Calculated properties

When the reaction Ru(EtCp)2 → C14H17Ru* + H* (by C-H scission; Ru(EtCp)2 = bis(ethylcyclopentadienyl)ruthenium) at a full inhibitor layer of acetylacetone (enol) (bound by Hacac → C5H7O2* + ½ H2; 3.3 per nm²), less one molecule per cell, on bare molybdenum(110) (1.54 nm² of surface per supercell) is calculated with r2SCAN+rVV10 (remark: an unconfirmed saddle), the transition-state Bader charge of the reacting Mo atom is 0.46 e, the transition-state Bader charge of the reacting C atom is -0.33 e and the transition-state Bader charge of the reacting H atom is -0.21 e.